First-principles data

According to PET-OMat-S (machine-learned potential), intermetallic Ni₈Zn (space group I4/mmm) (+2% strain along [110], no Poisson relaxation) has a total energy per atom referenced to zero strain of 3.367 meV atom⁻¹ and a uniaxial stress σ (positive in tension) of 4.811 GPa.
According to DFT-LDA, Ca₂H₃Br (space group P-3m1) (-0.8% axial strain in the [0001] direction) has a total energy per atom referenced to zero strain of 0.384 meV atom⁻¹ and a uniaxial stress σ (positive in tension) of -0.721 GPa.